Simulation summary

Formula, Case, Method, Remark, Mean linear lattice strain if the cell were freed [%], Lattice strain along c if the cell were freed [%], Lattice strain perpendicular to c if the cell were freed [%], Linear lattice strain per dopant density [Å³], Theoretical change in the band gap from the dopants' lattice strain alone [eV]
rutile GeO2 (P42/mnm) containing 7.5×10²⁰ cm⁻³ substitutional Sn on Ge sites (2.08% site fraction), "periodic dopants in the neutral charge state, lattice vectors of the r2SCAN-relaxed undoped host", r²SCAN, not checked against measurements, 0.206, 0.251, 0.184, 2.76, -0.088